Calculated properties

La3GdNi4 (P3m1), interstitial H by r²SCAN -> H binding energy (one added atom) 0.98 eV, effective volume of one added hydrogen atom 1.5 Å3, change in the cell's net magnetic moment due to a single hydrogen interstitial 0.46 μ_B
Pr$_2$PdSn$_6$ (Cmmm), H$_\text{i}$ center by r²SCAN (remark: in a cell of 18 atoms) -> H binding energy (one added atom) -0.30 eV, effective volume of one added hydrogen atom 1.7 Å3
ZnInSbTe (R3m), H$_\text{i}$ center by r2SCAN+rVV10 -> H binding energy (one added atom) -1.62 eV, effective volume of one added hydrogen atom -5.5 Å3, change in the cell's net magnetic moment due to a single hydrogen interstitial 0.00 μ_B
Lu$_3$ZrC$_3$ (I4$_1$32), H$_\text{i}$ center by r²SCAN -> H binding energy (one added atom) 1.31 eV, effective volume of one added hydrogen atom -1.9 Å3, change in the cell's net magnetic moment due to a single hydrogen interstitial -0.97 μ_B
Os2VGa (Fm-3m), interstitial H by r²SCAN -> H binding energy (one added atom) -1.27 eV, effective volume of one added hydrogen atom 3.4 Å3, change in the cell's net magnetic moment due to a single hydrogen interstitial 0.85 μ_B
LiMgZr2Pd2 (P4mm), interstitial H by r²SCAN -> H binding energy (one added atom) 0.80 eV, effective volume of one added hydrogen atom 3.4 Å3, change in the cell's net magnetic moment due to a single hydrogen interstitial 0.00 μ_B
VReSi4 (Cmmm), H interstitial by r²SCAN -> H binding energy (one added atom) -1.57 eV, effective volume of one added hydrogen atom 3.3 Å3, change in the cell's net magnetic moment due to a single hydrogen interstitial 0.00 μ_B
Ni$_3$GaSi$_5$ (Imm2), H$_\text{i}$ center by GGA-PBEsol -> H binding energy (one added atom) -1.25 eV, effective volume of one added hydrogen atom 4.0 Å3, change in the cell's net magnetic moment due to a single hydrogen interstitial 0.00 μ_B
HfTaC2 (I41/amd), interstitial H by r²SCAN -> H binding energy (one added atom) -1.66 eV, effective volume of one added hydrogen atom 3.1 Å3, change in the cell's net magnetic moment due to a single hydrogen interstitial 0.00 μ_B
KW$_7$N$_{12}$ (P$\bar{3}$1m), H$_\text{i}$ center by BEEF-vdW (remark: in a cell of 20 atoms) -> H binding energy (one added atom) 1.30 eV, effective volume of one added hydrogen atom 0.2 Å3
Zr2TiN (Immm), interstitial H by r²SCAN -> H binding energy (one added atom) 0.76 eV, effective volume of one added hydrogen atom 0.6 Å3, change in the cell's net magnetic moment due to a single hydrogen interstitial 0.00 μ_B
Ca$_3$Ag$_2$Ga$_9$ (Immm), H$_\text{i}$ center by r²SCAN -> H binding energy (one added atom) -0.44 eV, effective volume of one added hydrogen atom 5.1 Å3, change in the cell's net magnetic moment due to a single hydrogen interstitial 0.00 μ_B
ReB$_4$ (P6$_3$/mmc), H$_\text{i}$ center by r²SCAN -> H binding energy (one added atom) -1.68 eV, effective volume of one added hydrogen atom 3.2 Å3, change in the cell's net magnetic moment due to a single hydrogen interstitial 0.00 μ_B
Sc4Zr2Ti3Al19 (Pmmm), interstitial H by r²SCAN -> H binding energy (one added atom) 0.09 eV, effective volume of one added hydrogen atom 1.5 Å3, change in the cell's net magnetic moment due to a single hydrogen interstitial 0.00 μ_B
NiPd$_5$ (P4/nmm), H$_\text{i}$ center by r²SCAN -> H binding energy (one added atom) 0.08 eV, effective volume of one added hydrogen atom 3.6 Å3, change in the cell's net magnetic moment due to a single hydrogen interstitial -1 μ_B, decrease in total magnetic moment on adding one H atom 1.00 μ_B
Cr$_{12}$FeSi$_{26}$ (I4/m), H$_\text{i}$ center by r²SCAN -> H binding energy (one added atom) -1.43 eV, effective volume of one added hydrogen atom 3.8 Å3, change in the cell's net magnetic moment due to a single hydrogen interstitial 0.44 μ_B
Y$_3$Au$_3$Sb$_4$ (I$\bar{4}$3d), H$_\text{i}$ center by r²SCAN -> H binding energy (one added atom) -1.29 eV, effective volume of one added hydrogen atom 6.6 Å3, change in the cell's net magnetic moment due to a single hydrogen interstitial 0.00 μ_B
Sc2GeTe (R-3m), interstitial H by r²SCAN (remark: in a cell of 12 atoms) -> H binding energy (one added atom) -0.39 eV, effective volume of one added hydrogen atom 1.0 Å3
Rh2InGa (Fm-3m), interstitial H by r²SCAN -> H binding energy (one added atom) -0.80 eV, effective volume of one added hydrogen atom 4.2 Å3, change in the cell's net magnetic moment due to a single hydrogen interstitial 0.00 μ_B
IrPtAlSi$_3$ (R3m), H$_\text{i}$ center by r²SCAN -> H binding energy (one added atom) -0.80 eV, effective volume of one added hydrogen atom 3.0 Å3, change in the cell's net magnetic moment due to a single hydrogen interstitial 0.00 μ_B
wolframite-type ScTaO$_4$ (P2/c), H$_\text{i}$ center by r²SCAN -> H binding energy (one added atom) -1.95 eV, effective volume of one added hydrogen atom 4.7 Å3, change in the cell's net magnetic moment due to a single hydrogen interstitial 1 μ_B
Zr$_7$N$_8$ (Fmm2), H$_\text{i}$ center by r²SCAN -> H binding energy (one added atom) 1.11 eV, effective volume of one added hydrogen atom -0.5 Å3, change in the cell's net magnetic moment due to a single hydrogen interstitial 0.00 μ_B
HfTaB$_4$ (Cmcm), H$_\text{i}$ center by r²SCAN -> H binding energy (one added atom) -2.35 eV, effective volume of one added hydrogen atom 2.8 Å3, change in the cell's net magnetic moment due to a single hydrogen interstitial 0.00 μ_B
LiZr$_2$Pd$_2$ (I4/mmm), H$_\text{i}$ center by r²SCAN -> H binding energy (one added atom) 0.70 eV, effective volume of one added hydrogen atom 3.1 Å3, change in the cell's net magnetic moment due to a single hydrogen interstitial 0.00 μ_B